Simulation summary

[r2SCAN] monoclinic Li4Ti3O8 [P2]: net moment = 0.00 μB/atom
[r2SCAN+U] MnThI6 [R3] (remark: the magnetic order is undecided): largest atomic moment = 4.65 μB, magnetisation = 0.00 T, lead of parallel spins over the best other order = 0.0 meV per magnetic atom
[r2SCAN+rVV10] orthorhombic Ba3Ag2AuP3 [Cmcm]: net moment = 0.00 μB/atom
[HSE06] huntite-type yttrium gallium borate: volume = 9.6 Å³/atom